With r2SCAN, we obtain for InBNP (R3m) (remark: doubtful: the gap is so narrow that the bands may be inverted) an orientationally averaged effective hole mass (harmonic average) of 0.238 m_0.
With rVV10, we obtain for Mo2TiS3Se3 (P3m1) (at the lattice parameters of Hf2TiS3Se3) a frequency of the lowest Γ-point optical mode (negative values denote imaginary frequencies) of -71.64 cm-1.